First-principles data

| Compound | Space group | Case | Theory | Remark | Result |
|---|---|---|---|---|---|
| bare In0.5Ga0.5As(110) | - | surface Ga atom (bonded to 3 As, and to S of the adsorbate; 0.6 Å below the adsorbate-free surface's top heavy atom) beside intact adsorbed EtSH, coverage 0.69 per nm² | r2SCAN ΔSCF on r2SCAN+rVV10 geometries | its lab check passed, but had no case like this; the alloy is an ordered stand-in; its calibration, in a metal, may not carry over | BE(Ga 2p3/2) relative to E_vac of the surface prior to adsorption (single-line experimental calibration) 1121.85 eV |
| Ti_Si at the Σ11 (113)[1-10] symmetric tilt grain boundary in CaF2-type NiSi2 | - | solute coverage of one atom per 0.72 nm² | RPBE | not checked against measurements | solute segregation energy to the energetically preferred site from a substitutional site in bulk NiSi2 (negative if bound) -1.12 eV |
| gas-phase ligand-exchange TS for Mo(CH3)Cl4 + Al(CH3)3 → Mo(CH3)2Cl3 + Al(CH3)2Cl | - | on the doublet potential energy surface, step 2 of 2 | ωB97X-D3(BJ) | - | imag. freq. (abs. value) 41 cm^-1; net Hirshfeld charge on the first reactant moiety -0.11 e; total spin population on the atoms of the first reactant 1.01 |
| Al3Y | P63/mmc | randomly placed Y atoms on Al sites, 6.2 per 100 lattice sites, or 8% of the Al sites | PBEsol | - | typical nearest-neighbour Y–Y separation 3.22 angstrom; typical nearest-neighbor distance from Y to Al 2.99 angstrom; typical nearest-neighbour Al–Al separation 2.76 angstrom |
| F diffusion into the Co/Si-terminated CoSi2(110) surface | - | most weakly bound atom of a 4.9 atoms/nm² F adlayer (4 per cell), the rest remaining adsorbed, from its most stable subsurface site within 2.15 Å of the surface to its most stable site at a depth of 2.15–4.3 Å | BEEF-vdW on rescaled rev-vdW-DF2 geometries | not checked against measurements; metastable, as a structure with a displaced host atom lies over 1 eV lower | overall activation barrier Ea (not ZPE-corrected) 0.51 eV |
| one Be atom dissolved in the fluorosilicate dielectric (SiOF) with 7% F | - | charge state q = +1, electron chemical potential at midgap, average over the cells' most stable sites | r2SCAN+rVV10 on r2SCAN geometries | not checked against measurements; the glass is a bond-switching model | formation energy in the Be-rich limit (bulk Be reference) 1.66 eV; solution energy referenced to the isolated Be atom -2.22 eV |
| bare Ta(110) | - | reacted Si2Cl6 (split into ClSi (on Ta), 5 × Cl (on Ta) and Si (on Ta)), coverage 0.81 per nm² | r2SCAN on r2SCAN+rVV10 geometries | other products may be lower | work function with the adsorbate present 4.78 eV |
| Ni2Si | Pnma | interstitial Ir | PBEsol on r2SCAN geometries | not checked against measurements; the whole cell distorts, so it may depend on the cell's size; it pushes an atom of Ni off its site | Ir defect formation energy (reference: elemental bulk Ir) 3.16 eV |
| wz-GaN:Sr,Ti with 25% Sr and 25% Ti as percentages of all cation sites | - | 0 GPa, Ga24Sr12Ti12N48 quasirandom supercell, single configuration, one polar domain | r2SCAN+rVV10 | not checked against measurements | elastic tensor component C11 209 GPa; elastic tensor component C12 118 GPa; elastic tensor component C13 97 GPa; elastic tensor component C33 198 GPa; elastic tensor component C44 58 GPa |
| clean (10-10) facet of AlN | - | ordered monolayer of the carboxylic acid C12H25NO2 (R-COOH → RCOO* + H*, R = 11-aminoundecyl, H* on a surface anion), grafting density 3.24 molecules/nm², 1 per simulation cell | optB88-vdW on rev-vdW-DF2 geometries | not checked against measurements | per-molecule reaction energy ΔEr (from the uncoated surface and gaseous reactant, ΔEr < 0 favorable) -5.94 eV |
| ferroelectric orthorhombic HfO2 | - | defect pair of a C substitutional on O and a La substitutional on Hf, charge 0, spin 1/2, on the O site with 4 Hf at a mean 2.18 Å, about C1 symmetry, nucleus: Hf with 6 O at 1.99 to 2.30 Å and 1 C at 2.17 Å, 2.17 Å from the atom with the most spin | PBEsol on HSE06 geometries | the electron may be partly the host's own | spin density integrated over the atom's Voronoi cell 0.025 electrons |
| hydroxylated (101) face of α-cristobalite SiO2 with 4.9 OH nm⁻² present as single silanols | - | band of the O-H stretch of hydrogen-bonded OH bonded to Si (one mode per cell) at the reacting site after the step O-SiMe3* + AlCl3 → O-AlCl2* + SiMe3Cl (earlier: SiMe3(NMe2) binds at O-H and loses NMe2 as HNMe2), computational cell 1.6 nm² in area | PBEsol | such values missed their lab check in r2SCAN+rVV10; the product may have lower forms | harmonic wavenumber 3411 cm^-1 |
| the gas-phase dissociation WO2(NEt2)2⁻ → WO(NEt2)2 + O⁻ | - | - | ωB97M-V//ωB97X-D3(BJ) | not checked against measurements | energy change on dissociation at 0 K 6.23 eV |
| Si₂Ge-back-bonded Ge dangling bond near the interface of SiO2 with strain-free Si0.5Ge0.5(001) | - | 0.5 Å into the Si0.5Ge0.5 from interface 2, total charge 0, reaction: Ge• + NH3 → Ge-NH2 + H | HISS | one path at one site in one model; the bonds that change differ from those named; the released atom ends up bonded, not free; not checked against measurements | energy of the transition state relative to the final state 0.61 eV |
| WC | P-6m2 | B trapped at a vacancy of C, B next to 6 W and 2 C | r2SCAN | rough, from a coarse k-mesh | Ω_rel 1.8 Å³ |
| SiHCl3 on Si-precovered (11.8 nm⁻²), Si-terminated TaSi2(10-12) | - | slab area 1.53 × 10⁻¹⁴ cm² per cell | rev-vdW-DF2 | this method missed its lab check on clean surfaces | energy of adsorption (negative = exothermic) -0.49 eV |
| SiH3SiH2 on Ru(10-15) with 5.9 preadsorbed Si atoms per nm² | - | slab area 1.35 × 10⁻¹⁴ cm² per cell | optB88-vdW//rev-vdW-DF2 | the same calculation in rev-vdW-DF2 missed its lab check on clean surfaces; an adsorbate has partly split | formation energy with SiH4(g) and H2(g) as reference states -3.37 eV |
| a free-standing (001) film of 6 cation layers cut from monoclinic (P21/c) Hf0.5Zr0.5O2 | - | Hf and Zr in alternate planes, 2×1 cell, bare, doped with 2 La for Hf and 1 O vacancy per 53 Å² cell, dopants in the second cation layer at the face with the lower vacuum level before doping | LDA on r2SCAN+rVV10 geometries | the same calculation in r2SCAN+rVV10 missed its lab check; the doped film is only metastable | La segregation energy with respect to the middle of the slab (negative values favour segregation) 0.086 eV per La |
| P-3m1 hexagonal La2O3 (0001) film, free-standing, 6 cation layers | - | indexed on a 3.9 × 3.9 × 6.1 Å cell, 2×2 cell, bare, doped with 2 N for O and 1 O vacancy per 53 Å² cell, dopants in the outermost cation layer | LDA on r2SCAN+rVV10 geometries | the same calculation in r2SCAN+rVV10 missed its lab check | segregation energy (mid-slab reference, negative values favourable) -0.340 eV per N |
| In-Zn-O in the amorphous phase (In:Zn at. ratio 1:2) | - | O atom (neighbours Zn at 1.95 Å (which has 4 O), In at 2.06 Å (5 O), In at 2.13 Å (4 O); 2.65 Å from the defect) at an O vacancy holding two H (charge 0; as two H on metals; the missing O was bonded to 2 In and 2 Zn; nearest metals Zn at 1.9 Å, In at 2.4 Å, Zn at 2.6 Å, In at 2.8 Å and Zn at 3.0 Å) | r2SCAN | such values missed their lab check; a learned potential made the glass; the sign means little, as η is near 1 | ¹⁷O C_Q 3.60 MHz; EFG asymmetry parameter η 0.92 |
| H-passivated InN(0001) | - | reaction AlCH3(g) + H* → AlH(CH3)* (insertion in a surface bond) at a surface In atom, θ_H = 0.75 ML, cell area 1.30 nm² | HSE06-D3(BJ)//r2SCAN+rVV10 | not checked against measurements; a carrier lies partly on the slab's underside; its electronic state is in doubt | adsorption energy before reaction (negative if bound) -2.65 eV |
| bare tetragonal SrTiO3(001), TiO2-ended | - | ordered monolayer of the sulfonic acid C4H10O3S (R-SO3H → RSO3* + H*, R = butyl, H* on a surface anion), grafting density 3.3 molecules/nm², 1 per simulation cell | rev-vdW-DF2 | this kind of calculation missed its lab check | d_SAM (top uncoated-surface atom to top adsorbate atom, excl. H) 5.8 angstrom |
| wurtzite GaN | - | defect pair of a Mn substitutional on Ga and interstitial Be, charge +1, spin 5/2, about Cs symmetry, nucleus: Ga with 4 N at 1.90 to 1.96 Å, 3.0 Å from the atom with the most spin, mean of 2 alike | r2SCAN on HSE06 geometries | the isotropic part lacks core polarization; in a test radical the isotropic part was over 25% off the all-electron value | isotropic hyperfine parameter a(⁶⁹Ga) 8.92 MHz; dipolar hyperfine coupling T(⁶⁹Ga) (A∥ = A_iso + 2T) 0.77 MHz |
| In-Ga-O in the amorphous phase (In:Ga at. ratio 1:2) | - | Ga atom (bonded to 4 O at 1.77 to 1.94 Å), defect-free, melt-quenched sample 4 | r2SCAN | such values missed their lab check; a learned potential made the glass | ⁷¹Ga NMR quadrupolar coupling parameter C_Q 22.5 MHz; EFG asymmetry parameter η 0.89 |
| hydroxylated wurtzite ZnO(0001) (5.6 bridging OH/nm²) | - | surface O atom (bonded to 2 Zn, and to In of the adsorbate; 0.2 Å above the adsorbate-free surface's top heavy atom) beside the adsorbed product of the step O-InEt2* + H2O → O-InEt(OH)* + C2H6 (earlier: InEt3 binds at O-H and loses Et as C2H6), coverage 0.92 × 10¹⁴ cm⁻² | PBEsol ΔSCF on r2SCAN+rVV10 geometries | its lab check passed, but had no case like this; the slab has an unscreened polarization field; the slab's own field lowers the top's lines by roughly 0.2 eV against the substrate's; the product may have lower forms | BE(O 1s) relative to E_vac of the surface prior to adsorption (single-line experimental calibration) 532.64 eV; O 1s CLS relative to the substrate component -0.88 eV |
| gas-phase reaction MoH2Cp2 + Si(NH2)4 → MoH2(NH2)Cp + Si(NH2)3(cyclo[CHCHCHCHCH]) | - | second reactant: a molecular model of an amino group; surface modeled: silicon nitride | ωB97X-D3(BJ) | - | reaction entropy ΔSr (298 K, 1 bar) 71.2 J/(mol K); ΔZPVE from reactants to products -14.1 kJ mol⁻¹ |
| rutile GeO2:W (P42/mnm) with W_Ge on 4.17% of Ge sites, 1.5×10²¹ cm⁻³ | - | q = 0 dopants in a periodic supercell, undoped-host r2SCAN lattice parameters, site symmetry D2h, scalar-relativistic | HSE06 on r2SCAN geometries | not checked against measurements; another form is close in energy, and other methods may prefer it | doped-to-undoped conduction band velocity ratio at the filling level for one electron per dopant, corrected for supercell band folding 0.89; retained spectral weight (unfolded conduction band, at the level for 1 electron/dopant) 87 %; W contribution to the conduction band at the energy reached by filling it with one electron per dopant 3.7 %; conduction-band character from the original atom on the dopant site before substitution, at the one-electron-per-dopant Fermi level 2.4 % |
| initially bare GaAs(110), after adsorbing 4.4 O per nm² | - | 1.35 nm² cell | r2SCAN+rVV10 | a rebuilt layer, which a real surface needn't reach; this method missed its lab check on level shifts | change in vacuum level on surface modification, aligned to the potential in the slab interior 0.05 eV |
| the aqueous equilibrium [Ru(H2O)6]³⁺ + C6H18N4 ⇌ [Ru(C6H18N4)(H2O)2]³⁺ + 4 H2O | - | ligand, in any protonation state: triethylenetetramine | LC-ωPBE-D3(BJ)/SMD//B3LYP-D4 with no outer waters | the same calculation in ωB97M-V/SMD missed its lab check; the method's mean absolute error on like measurements is 10.4 log units | log10 of the stability constant at 25 °C 60.0 |
| gaseous Hf(NHtBu)(OMe)3 | - | name: (tert-butylamido)trimethoxohafnium | binary-encounter-Bethe (BEB) theory on Hartree-Fock orbitals with an ωB97M-V threshold | not checked against measurements | peak value of the total electron ionisation cross-section Q_ion 29.4 Å²; incident electron energy at maximum ionization cross section 81 eV |
| monoclinic ZrO2 | P21/c | Si on Zr's site next to Sr on Zr's site, charge -2, C1 symmetry, local vibrational mode: the highest of 3, mainly a stretch of O-Si | r2SCAN | its lab check passed, but had no case like this; the structure may be metastable in r2SCAN | harmonic wavenumber 985 cm^-1; harmonic vibrational frequency with silicon-30 substituted for the defect's silicon-28 atom 973 cm^-1; ω_harm (¹⁶O→¹⁸O, one O at 1.61 Å from defect Si) 957 cm^-1 |
| CH3C(C)O* → CH3CC* + O* on the Si-terminated MnP-type RhSi(011) surface (b < a < c setting) with 15.2 Si nm⁻² preadsorbed | - | slab area 1.58 × 10⁻¹⁴ cm² per cell | optB88-vdW//rev-vdW-DF2 | not checked against measurements; the surface itself rearranges | energy of reaction with all species adsorbed separately -0.75 eV |